First-principles data

The reaction [C4H9O3P]H* + MoO2Cl2 → [C4H9O3P]MoO2Cl* + HCl at a full inhibitor layer of butylphosphonic acid (bound by BuPO3H2 + OH* → PC4H10O3* + H2O; 3.4 per nm²) on amorphous SiO₂ surface with an OH density of 4.1 nm⁻² (cell footprint 1.45 nm²) was studied in r2SCAN+rVV10 (remark: not checked against measurements; a chelated product may be lower; one patch of a glass that a learned potential made; the slab has a lower form), where its reaction energy from the separated reactants to the adsorbed products equals -0.50 eV and its E(separated products) − E(separated reactants) equals -0.33 eV.

Within DFT (r2SCAN), an In atom (bonded to 5 O; 2.78 Å from the defect) at an O vacancy (charge +2; the missing O was bonded to 2 In, 1 Ga and 1 Zn; nearest metals Zn at 2.0 Å, In at 2.4 Å, Ga at 2.6 Å, In at 2.8 Å and Zn at 3.2 Å) in amorphous InGaZnO4 (cooled at 3 K/ps) (remark: such values missed their lab check, which had only other elements; a learned potential made the glass; the sign means little, as η is near 1) is found to have a ¹¹⁵In C_Q of -253 MHz and a quadrupolar asymmetry parameter ηQ of 0.96.